formula; space group; case; method; remark; result
α-quartz SiO2; No. 154; F_{i} center, charge 0, spin 1/2, about C1 symmetry, nucleus: O with 2 Si at 1.60 to 1.62 Å, 2.57 Å from the atom with the most spin; r²SCAN on HSE06 geometries; -; "¹⁷O CQ -5.00 MHz; Voronoi spin population of the atom 0.042 electrons"
gas-phase EI fragmentation pathway RuF2(OH) + e⁻ → [RuF2]⁺ + OH + 2e⁻; -; -; r²SCAN-D4//ωB97X-D3(BJ); not checked against measurements; thermochemical threshold Eth(0 K) 12.89 eV